First-principles data

When electrons in the conduction band of 6H-cadmium iodide (P3m1) is calculated with HSE06 with spin–orbit coupling, the Seebeck coefficient α for a doping density of 1e+18/cm³ at 900 K is -664 μV/K, the Seebeck coefficient α for a doping density of 1e+19/cm³ at 900 K is -466 μV/K, the Seebeck coefficient α for a doping density of 1e+20/cm³ at 900 K is -273 μV/K and the Seebeck coefficient α for a doping density of 1e+21/cm³ at 900 K is -112 μV/K.
We ran r²SCAN+U+rVV10 shifted to the HSE06 gap on Ti3PoCl7 (P3m1) and found that its refractive index in the long-wavelength limit is 2.16, its optical dielectric constant is 4.65, its index of refraction at 589 nm is 2.48, its optical anisotropy Δn in the long-wavelength limit is 0.126, its Δn(589 nm) is 0.402 and its absorption threshold for vertical transitions at α = 1 μm⁻¹ is 2.25 eV.
When a MoTe2/BiTeI van der Waals heterostructure is calculated with r²SCAN+rVV10 with HSE06 band edges (remark: unreliable, as it has next to no gap), the conduction band step from the bottom layer to the top layer is 1.574 eV.
We ran r²SCAN with spin–orbit coupling on RuPdPt6 (P4/mmm) and found that its orbital moment μ_L of Ru for spins parallel to the a axis is 0.075 μB and its m_orb(Ru) for M ∥ c is 0.085 μB.
When the 197Au Mössbauer resonance in ScAuSi (Pnma) is calculated with DFT (r2SCAN), the quadrupole splitting (QS) at the Au site is -1.48 mm/s, the zz component of the Au electric-field-gradient tensor in its principal axis system is -13.3 ×10²¹ V/m² and the Au-site field-gradient asymmetry parameter is 0.54.
We ran r²SCAN with HSE06 band edges on the Mn(Zn) defect in ZnGa3ON3 (P1) (lattice site 1a (0.49 0.5 0.5), host decomposition products as atomic reservoirs) and found that its formation energy (charge +1, Fermi level at VBM) is -0.89 eV and its formation energy (charge 0, Fermi level at VBM) is 0.51 eV.
We ran DFT (r2SCAN) on the Vac(Cr)^0 defect in Ru2CrSn (Fm-3m) (Cr-rich) and found that its E_f (unrelaxed) is 3.00 eV.
We ran r²SCAN+rVV10 shifted to the HSE06 gap on Li2BaSb2 (I4/mmm) and found that its absorption threshold for vertical transitions at α = 10 μm⁻¹ is 1.49 eV.
We ran r²SCAN with HSE06 band edges on the Si(i) defect in chalcopyrite zinc silicon arsenide (at the allowed chemical potentials that minimize its formation energy) and found that its formation energy (charge +4, Fermi level at VBM) is 2.91 eV and its formation energy (charge +3, Fermi level at VBM) is 3.07 eV.
We ran DD-RSH-CAM on the W(Sb) defect in kyawthuite (bismuth antimonate) (C2/c) and found that its (+/0) defect level below the bottom of the conduction band is 1.28 eV, its (0/-) defect level below the bottom of the conduction band is 0.45 eV, its (-/2-) defect level above the top of the valence band is 4.93 eV and its (-/2-) defect level below the bottom of the conduction band is 0.13 eV.
When KHg2Cl5 (Cmcm) is calculated with r²SCAN+rVV10, the modulus of the mercury nuclear quadrupole coupling e²Qq/h is 62.9 MHz and the highest-frequency Hg NQR line is 34.1 MHz.
We ran r²SCAN+U with HSE06's shift on amorphous Si0.8La0.2OxNy (N/(N+O) = 0.21) (remark: a learned potential made the glass) and found that its calculated optical band gap (Tauc) is 5.104 eV and its index of refraction at 633 nm is 1.719.
When Pnma ZrPtGe(100) on Fd-3m YPt2(100) is calculated with r²SCAN+rVV10 (remark: the work of separation and contact potential missed their lab checks), the ideal work of separation is 3.43 J m⁻² and the contact potential is 0.50 eV.
We ran DFT (r2SCAN) on BaPtAgSn2 (P4/nmm) and found that its zz component of the Ag electric-field-gradient tensor in its principal axis system is 0.05 ×10²¹ V/m² and its Ag-site field-gradient asymmetry parameter is 0.00.
We ran r²SCAN with HSE06 band edges on the Vac(O) defect in NaLi3SiO4 (I4_1/a) (16f site at (0.1, 0.41, 0.45), most favorable growth conditions for the defect) (remark: further charges may be stable) and found that its formation energy ΔE_f with the Fermi level at the center of the bandgap is 0.33 eV.
We ran DFT (r2SCAN) on Cs2NaIrH6 (P-3m1) and found that its zz component of the Ir electric-field-gradient tensor in its principal axis system is 5.37 ×10²¹ V/m², its Ir-site field-gradient asymmetry parameter is 0.00, its modulus of the iridium nuclear quadrupole coupling e²Qq/h is 106 MHz and its highest-frequency Ir NQR line is 53.0 MHz.
We ran DFT (r2SCAN) on Ca2Ir (C2/m) and found that its zz component of the Ir electric-field-gradient tensor in its principal axis system is 5.19 ×10²¹ V/m², its Ir-site field-gradient asymmetry parameter is 0.68, its modulus of the iridium nuclear quadrupole coupling e²Qq/h is 102 MHz and its highest-frequency Ir NQR line is 55.1 MHz.
We ran r²SCAN with HSE06 band edges on the H(i) defect in K2Zn(H2P2O7)2·2H2O (P-1) (at the allowed chemical potentials that minimize its formation energy) and found that its formation energy (charge -1, Fermi level at VBM) is 5.91 eV.
When CoPd5As (P4/mmm) is calculated with r²SCAN with spin–orbit coupling, the magnetic anisotropy constant K is 0.30 MJ/m³, the magnetic anisotropy ΔE is 0.20 meV per magnetic atom, the magnetocrystalline anisotropy field μ₀H_A is 2.4 T, the dimensionless magnetic hardness (κ) is 1.93 and the theoretical maximum energy product is 20 kJ/m³.
We ran DFT (r2SCAN) on ordered Zr2.5Ti0.5Au (P-4m2) and found that its modulus of the gold nuclear quadrupole coupling e²Qq/h is 21.3 MHz and its highest-frequency Au NQR line is 10.7 MHz.
We ran r²SCAN+U on CuFe2(AsO4)2(OH)2 (P-1) (at 300 kelvin) and found that its median mean free path Λ of thermal energy carriers is 38 nm and its median relaxation time τ of the heat carriers is 11 ps.
When the Ho(La) defect in SrLaInO4 (Pca2_1) (at the allowed chemical potentials that minimize its formation energy) is calculated with r²SCAN with HSE06 band edges, the formation energy (charge 0, Fermi level at VBM) is 0.46 eV.
When La5In2Te2 (Cmce) is calculated with DFT (r2SCAN), the Curie temp. is 173 K, the molecular-field ordering temperature is 282 K, the asymptotic Curie temperature is 279 K and the bandwidth of spin-wave excitations is 439 meV.
We ran DFT (r2SCAN) on Sc3Mg3PdAu2 (P-62m) and found that its Mg-site field-gradient asymmetry parameter is 0.14.